Simulation summary

r2SCAN+U gives monoclinic Cu₂NiSiO₅ (C2/c, #15) a B_0 of 102 GPa. DFT-r2SCAN predicts that monoclinic Ir₂Pt₄Si₅ (P2₁/m, #11) has a mean atomic volume of 15.0 Å³ per atom.